Computed values

Within optB88-vdW on rev-vdW-DF2 geometries, an ordered monolayer of the sulfonic acid C6H6O3S (R-SO3H → RSO3* + ½ H2, R = phenyl) on bare Ta(110) substrate (coverage 5.21 molecules nm⁻², 2 per surface cell) (remark: not checked against measurements; a packing with broken molecules is lower, so the layer may not last) is found to have a reaction energy per molecule (from the uncoated surface and the gas, negative if favourable) of -2.63 eV. An ordered monolayer of the sulfonic acid C18H38O3S (R-SO3H → RSO3* + ½ H2, R = octadecyl) on bare Ag(111) substrate (coverage 3.97 molecules nm⁻², 2 per surface cell) was studied in optB88-vdW on rev-vdW-DF2 geometries (remark: not checked against measurements), where its reaction energy per molecule (from the uncoated surface and the gas, negative if favourable) equals -2.94 eV. Within r2SCAN+rVV10 on rev-vdW-DF2 geometries, an ordered monolayer of the thiol C6H6S (R-SH → RS* + H*, R = phenyl, H* on a surface anion) on bare AlN(10-10) surface (coverage 4.32 molecules nm⁻², 2 per surface cell) (remark: not checked against measurements) is found to have a reaction energy per molecule (from the uncoated surface and the gas, negative if favourable) of -3.39 eV. An ordered monolayer of the thiol C11H22S (R-SH → RS* + ½ H2, R = undec-10-enyl) on bare Au(111) substrate (coverage 4.58 molecules nm⁻², 1 per surface cell) was studied in r2SCAN+rVV10 on rev-vdW-DF2 geometries (remark: not checked against measurements; without the metal adatoms that real thiolates bind; without the herringbone reconstruction), where its reaction energy per molecule (from the uncoated surface and the gas, negative if favourable) equals -1.46 eV. An ordered monolayer of the sulfonic acid C8H18O3S (R-SO3H → RSO3* + H*, R = octyl, H* on a surface anion) on bare rutile SnO2(110) (coverage 4.66 molecules nm⁻², 2 per surface cell) was studied in optB88-vdW on rev-vdW-DF2 geometries (remark: not checked against measurements; sensitive to the slab's thickness; not every molecule is bonded to the surface), where its reaction energy per molecule (from the uncoated surface and the gas, negative if favourable) equals -3.05 eV. An ordered monolayer of the phosphonic acid C8H19O3P (R-PO(OH)2 → RPO3H* + H*, R = octyl, H* on a surface anion) on bare monoclinic ZrO2(001) (3.73 molecules per nm², 1 per cell) was studied in rev-vdW-DF2 (remark: not checked against measurements; the surface may rebuild to a lower form), where its reaction energy per molecule (from the uncoated surface and the gas, negative if favourable) equals -3.82 eV and its reaction energy per area (from the uncoated surface and the gas, negative if favourable) equals -14.2 eV/nm². An ordered monolayer of the phosphonic acid C6H7O3P (R-PO(OH)2 → RPO3H* + H*, R = phenyl, H* on a surface anion) on bare tetragonal SrTiO3(001), SrO-ended (coverage 3.3 molecules nm⁻², 1 per surface cell) was studied in optB88-vdW on rev-vdW-DF2 geometries (remark: not checked against measurements; protons moved, so the layer isn't quite the equation's product), where its reaction energy per molecule (from the uncoated surface and the gas, negative if favourable) equals -3.37 eV. An ordered monolayer of the phosphonic acid C11H26NO3P (R-PO(OH)2 → RPO3H* + ½ H2, R = 11-aminoundecyl) on bare RuAl(110) surface (coverage 3.19 molecules nm⁻², 2 per surface cell) was studied in rev-vdW-DF2 (remark: not checked against measurements; r2SCAN+rVV10's magnetism here may be an artefact), where its reaction energy per molecule (from the uncoated surface and the gas, negative if favourable) equals -2.92 eV, its reaction energy per area (from the uncoated surface and the gas, negative if favourable) equals -9.3 eV/nm² and its work function of the uncoated surface equals 4.97 eV. An ordered monolayer of the sulfonic acid C12H26O3S (R-SO3H → RSO3* + ½ H2, R = dodecyl) on bare Pt(111) (4.28 molecules per nm², 2 per cell) was studied in rev-vdW-DF2 (remark: not checked against measurements; includes a rearrangement of the surface), where its reaction energy per molecule (from the uncoated surface and the gas, negative if favourable) equals -1.33 eV and its reaction energy per area (from the uncoated surface and the gas, negative if favourable) equals -5.7 eV/nm². An ordered monolayer of the sulfonic acid C12H26O3S (R-SO3H → RSO3* + H*, R = dodecyl, H* on a surface anion) on bare rutile GeO2(110) (coverage 2.8 molecules nm⁻², 1 per surface cell) was studied in rev-vdW-DF2 (remark: not checked against measurements; sensitive to the slab's thickness), where its reaction energy per molecule (from the uncoated surface and the gas, negative if favourable) equals -3.18 eV and its reaction energy per area (from the uncoated surface and the gas, negative if favourable) equals -8.9 eV/nm². An ordered monolayer of the sulfonic acid C12H26O3S (R-SO3H → RSO3* + H*, R = dodecyl, H* on a surface anion) on bare hex-La2O3(0001) (coverage 3.74 molecules nm⁻², 2 per surface cell) was studied in BEEF-vdW on rev-vdW-DF2 geometries (remark: not checked against measurements; includes a rearrangement of the surface), where its reaction energy per molecule (from the uncoated surface and the gas, negative if favourable) equals -3.34 eV. An ordered monolayer of the carboxylic acid C8H8O2 (R-COOH → RCOO* + ½ H2, R = benzyl) on bare Rh(111) substrate (coverage 3.22 molecules nm⁻², 1 per surface cell) was studied in BEEF-vdW on rev-vdW-DF2 geometries (remark: not checked against measurements), where its reaction energy per molecule (from the uncoated surface and the gas, negative if favourable) equals -0.84 eV and its work function of the uncoated surface equals 5.37 eV. Within rev-vdW-DF2, an ordered monolayer of the phosphonic acid C12H27O3P (R-PO(OH)2 → RPO3* + H2, R = dodecyl) on bare Ir(111) substrate (coverage 3.93 molecules nm⁻², 1 per surface cell) (remark: not checked against measurements; a thicker slab probably binds a little more strongly) is found to have a reaction energy per molecule (from the uncoated surface and the gas, negative if favourable) of -1.80 eV and a reaction energy per area (from the uncoated surface and the gas, negative if favourable) of -7.1 eV/nm². An ordered monolayer of the phosphonic acid C12H27O3P (R-PO(OH)2 → RPO3* + H2, R = dodecyl) on bare NiAl(110) surface (coverage 4.33 molecules nm⁻², 1 per surface cell) was studied in optB88-vdW on rev-vdW-DF2 geometries (remark: not checked against measurements), where its reaction energy per molecule (from the uncoated surface and the gas, negative if favourable) equals -3.72 eV. Within optB88-vdW on rev-vdW-DF2 geometries, an ordered monolayer of the alkyne C8H6 (Si-H* + R-C≡CH → Si-CH=CHR*, R = phenyl) on H-terminated Si(110) (one H per surface Si atom) (coverage 4.79 molecules nm⁻², 2 per surface cell) (remark: not checked against measurements) is found to have a reaction energy per molecule (from the uncoated surface and the gas, negative if favourable) of -2.57 eV. An ordered monolayer of the sulfonic acid C4H10O3S (R-SO3H → RSO3* + ½ H2, R = butyl) on bare Ni(111) substrate (coverage 4.81 molecules nm⁻², 1 per surface cell) was studied in rev-vdW-DF2 (remark: not checked against measurements), where its reaction energy per molecule (from the uncoated surface and the gas, negative if favourable) equals -1.34 eV, its reaction energy per area (from the uncoated surface and the gas, negative if favourable) equals -6.4 eV/nm² and its work function of the uncoated surface equals 5.36 eV.